According to PBE+D3(BJ), a sheet of VTe2 (two layers, turned 180°, Te over a deeper Te) has a WF of 4.55 eV.
According to PBEsol, a nanosheet of carbon (remark: doubtful) has a WF of 4.30 eV.
At the PBE level, a sheet of HfSeTe (two layers, parallel, Te over Se) (remark: doubtful) shows a WF of 4.90 eV.
At the r2SCAN level, a nanosheet of tantalum disulphide (bilayer, one layer rotated by 180°, S directly above S) shows a WF of 6.08 eV.
At the PBE level, a sheet of HfSTe (two layers, parallel, S over a hollow) (remark: doubtful) shows a WF of 4.70 eV.
At the r2SCAN+SOC level, a nanosheet of ScGe₂SbS₅ (bilayer, one layer rotated by 180°, S over deeper-lying S) (remark: doubtful) shows a WF of 6.52 eV.
According to PBE, a sheet of NbS2 (two layers, parallel, S over S) has a WF of 6.22 eV.